Simulation summary

Q: What does HSE06 give for CuAgI2 (space group P-4m2, no. 115) (remark: doubtful: it includes the strain energy of another functional's geometry)?
A: The energy of mixing ΔE_mix (reference states: CuI and AgI, both in space group F-43m) is 8.225 meV/atom.